Relaxed structures from a DFT study of the gas-phase protolysis Zr(N(CH3)2)4 + N2H4 → Zr(N(CH3)2)3(NH2NH) + HN(CH3)2

They can include metastable forms and fragments. Learned potentials proposed many of the starting structures.

A free molecule (6 C, 21 H, 5 N and 1 Zr atoms, singlet), relaxed in ωB97X-D3(BJ):
33
pbc="F F F"
Zr -0.385 -0.101 0.377
C -0.759 -2.519 -1.349
H -1.733 -2.972 -1.624
H -0.515 -2.87 -0.329
H 0.008 -2.941 -2.03
N -0.793 -1.072 -1.394
C -1.1 -0.558 -2.707
H -0.349 -0.875 -3.462
H -2.089 -0.904 -3.073
H -1.112 0.543 -2.695
C 2.128 -1.153 2.134
H 1.407 -1.123 2.965
H 2.993 -0.521 2.425
H 2.504 -2.194 2.05
N 1.516 -0.696 0.91
C 2.448 -0.716 -0.204
H 1.957 -0.368 -1.13
H 2.838 -1.734 -0.408
H 3.321 -0.056 -0.025
C 0.755 2.786 -0.193
H 0.646 3.646 0.498
H 1.686 2.26 0.074
H 0.88 3.201 -1.214
N -0.372 1.883 -0.115
C -1.631 2.512 -0.459
H -2.458 1.783 -0.396
H -1.624 2.913 -1.493
H -1.878 3.354 0.22
N -1.97 -0.563 1.617
H -2.918 -0.745 1.909
N -1.103 -0.114 2.656
H -0.889 -0.825 3.347
H -1.411 0.737 3.116

The products' complex (8 C, 28 H, 6 N and 1 Zr atoms, singlet), relaxed in ωB97X-D3(BJ):
43
pbc="F F F"
Zr -0.349 0.289 0.161
C 0.818 3.162 -0.6
H 1.696 2.73 -0.096
H 0.549 4.1 -0.069
H 1.124 3.457 -1.626
N -0.269 2.212 -0.612
C -1.449 2.75 -1.256
H -2.253 1.996 -1.283
H -1.248 3.053 -2.305
H -1.845 3.645 -0.73
C 2.464 -0.076 -0.686
H 3.116 -0.973 -0.613
H 1.8 -0.238 -1.553
H 3.121 0.783 -0.937
N 1.693 0.151 0.518
C 2.532 0.373 1.666
H 1.918 0.571 2.559
H 3.209 1.244 1.529
H 3.184 -0.499 1.889
C -0.18 -2.176 2.467
H 0.781 -1.702 2.716
H -0.99 -1.649 2.991
H -0.153 -3.225 2.815
N -0.402 -2.073 1.024
C 0.535 -2.903 0.261
H 0.465 -3.973 0.532
H 1.556 -2.55 0.463
H 0.335 -2.78 -0.812
C -2.244 -1.56 -1.568
H -1.947 -2.578 -1.905
H -2.696 -1.654 -0.566
H -3.06 -1.232 -2.245
N -1.147 -0.621 -1.557
C -0.702 -0.307 -2.898
H -0.259 -1.184 -3.417
H -1.535 0.057 -3.535
H 0.058 0.491 -2.875
N -1.896 0.521 1.584
H -1.35 -2.373 0.823
H -2.721 1.093 1.708
N -0.787 1.016 2.35
H -0.72 0.603 3.273
H -0.748 2.028 2.416

The reactants' complex (8 C, 28 H, 6 N and 1 Zr atoms, singlet), relaxed in ωB97X-D3(BJ):
43
pbc="F F F"
Zr -0.011 -0.015 0.049
C 1.326 1.011 2.68
H 0.476 0.416 3.057
H 2.25 0.539 3.073
H 1.265 2.02 3.141
N 1.31 1.058 1.235
C 2.456 1.748 0.686
H 3.413 1.297 1.021
H 2.482 2.819 0.975
H 2.445 1.697 -0.415
C -2.015 0.223 -2.258
H -2.853 0.917 -2.474
H -1.722 -0.238 -3.224
H -2.421 -0.583 -1.621
N -0.9 0.876 -1.603
C -0.272 1.888 -2.423
H 0.588 2.333 -1.895
H 0.107 1.474 -3.38
H -0.964 2.716 -2.68
C 2.66 -1.537 -0.36
H 2.715 -2.646 -0.365
H 2.71 -1.204 0.69
H 3.575 -1.167 -0.868
N 1.455 -1.046 -0.995
C 1.396 -1.439 -2.386
H 0.479 -1.058 -2.859
H 1.403 -2.542 -2.508
H 2.259 -1.047 -2.964
C -0.318 -2.697 1.518
H 0.771 -2.576 1.407
H -0.52 -2.908 2.588
H -0.606 -3.602 0.945
N -1.017 -1.513 1.064
C -2.45 -1.632 1.215
H -2.969 -0.742 0.822
H -2.75 -1.751 2.278
H -2.854 -2.511 0.671
N -1.648 1.46 1.327
H -1.998 0.967 2.14
H -1.029 2.204 1.64
N -2.754 1.936 0.564
H -3.051 2.852 0.884
H -2.416 2.001 -0.392
